[LDA] CHf4N2 [I4/mmm, #139], neutral V(Hf) (5-fold site), 35 atoms per supercell, pure elements as reference: defect formation enthalpy ΔHf = 4.66 eV
[rVV10] MoSeTe [Pnma, #62], two-dimensional (2D) nanosheet, 1-layer-thick film: ionization potential (IP) = 5.13 eV
[r²SCAN] titanium nickel silicide (TiNiSi2) [Pmn21, #31], (100) surface, 7.6 Å slab (remark: doubtful: it includes the strain energy of another functional's geometry): specific surface energy = 1.49 J/m^2
[WC] AsIn3NP [P3m1, #156]: calculated energy separation between the highest filled and lowest empty states = 0.000 eV
[PBE] MnP-type NiSi, (010) surface, 6.8 Å slab: D(E) averaged from about 0.2 eV below to about 0.2 eV above EF = 0.409 states/eV per atom
[PBEsol] SnSi4C3Ge2 [I-4m2]: ΔHf = 0.38 eV per atom
[r²SCAN] cobalt nickel silicide (CoNi3Si8) [Cmmm, #65], neutral V(Si) (next to 4 Ni), supercell of 24 atoms: D(E) averaged from about 0.4 eV below to about 0.4 eV above EF = 0.244 states/eV per atom
[PBEsol] indium gallium aluminum oxide (In2GaAlO6) [Cm, #8]: mass per unit volume = 6.248 g/cc, mean nearest-neighbour distance = 1.947 Å, unit cell dimension a = 11.23 Å, unit-cell edge length b = 3.101 Å, c lattice constant = 6.653 Å, conventional unit-cell parameter β = 104.3 deg
[PBE] strontium beryllium oxide (SrBe3O4) [P-62c, #190]: calculated largest energy gap near the Fermi level = 4.107 eV, calculated energy separation between the highest filled and lowest empty states = 4.107 eV
[PBEsol] gallium aluminum nitride (Ga5Al3N8) [P3m1, #156], neutral V(Ga) (site 5 of 5), 48 atoms per supercell, pure elements as reference (remark: doubtful: it includes the strain energy of another functional's geometry): defect formation enthalpy ΔHf = 7.76 eV
[PBE] cadmium zinc sulfide (Cd2ZnS3) [Cmc21, #36], neutral Cd(Zn), supercell of 24 atoms: mean outward NN displacement Δr around the defect = 0.150 Å, largest atomic shift in the host crystal = 0.174 Å
[PBEsol] Rh2As [Fm-3m], neutral Rh interstitial, 24-atom cell, As-rich: defect formation enthalpy ΔHf = 2.74 eV